First-principles data

Q: What does ωB97M-V//ωB97X-D3(BJ) give for the gas-phase dissociation MgI(NH2) → MgI + NH2 (remark: not checked against measurements)?
A: The ΔE_diss(0 K) is 3.58 eV.

Q: What does B2GP-PLYP-D3(BJ)//ωB97X-D3(BJ) give for the gas-phase dissociation SiH3(OSiMe3) → SiH3 + OSiMe3 (remark: not checked against measurements)?
A: The ΔE_diss(0 K) is 5.55 eV.